Calculated properties

At the rev-vdW-DF2//r2SCAN+rVV10 level, the etch step (*Si)2(*SiCl)SiCl + Cl(g) → (*Si)2SiCl2 + *SiCl• (Cl• breaking the Si-Si dimer bond; biaxially strained by -2%) on (2×1) Si(100) with Cl on every dimer atom, one each (1.14 nm² slab cell) (remark: r2SCAN+rVV10 missed its lab check on barriers; a barrierless path may exist; semilocal DFT tends to lower or remove radicals' barriers; the saddle may be that of another motion) shows a reverse barrier (from an intermediate) of 1.10 eV.